Computed values

Formula, Functional, Interfacial energy γ [J/m²]
VRh/diamond(111) interface, r2SCAN meta-GGA, 3.28
ScSn2 on Ga2AsSb(110), r2SCAN meta-GGA, 0.20
YCu2 on ZnO(0001), r2SCAN meta-GGA, -4.29
YB2/Ge(111) interface, r2SCAN meta-GGA, -0.01
Ti3SiC2 on ZnTe(001), r2SCAN meta-GGA, -0.59
Mo/Ga2AsP(110) interface, r2SCAN meta-GGA, 1.17
TaC/AlP(001) interface, r2SCAN meta-GGA, 1.02
"TaSi2/Si(001) interface, with Ti segregated at the interface", r2SCAN meta-GGA, 1.22
Re3B on ZnO(000-1), r2SCAN meta-GGA, 2.59
CaAg/6H-SiC(000-1) interface, r2SCAN meta-GGA, 1.46
Mo2B/InP(110) interface, r2SCAN meta-GGA, 1.48
Ti2AlC/InP(001) interface, r2SCAN meta-GGA, -0.32
"CoSi2/Si(110) interface, with Ir segregated at the interface", r2SCAN meta-GGA, 0.45
LaSn3/Si(001) interface, r2SCAN meta-GGA, 0.69
Ni2Ga3/Ge(110) interface, r2SCAN meta-GGA, 1.13
Mo2C/Ge(111) interface, r2SCAN meta-GGA, 1.55